Simulation summary

Task: estimate the r2SCAN result for Y2BaS3(10-10) (P-3m1) (3.4 Å thick film).
Answer: mean distance to the nearest neighbour 2.563 Å, distance between the film's outermost nuclei 2.284 Å and shortest distance between two atoms 2.422 Å

Q: What does r2SCAN give for copper aluminum selenide(11-20) (R3m) (11.9 Å thick film)?
A: The mean distance to the nearest neighbour is 2.353 Å, the distance between the film's outermost nuclei is 10.96 Å and the shortest distance between two atoms is 2.293 Å.